Computed values

Task: estimate the DFT-r2SCAN result for eta-Al2NNiTi3.
Answer: ρ(300 K) 70.0 uOhm cm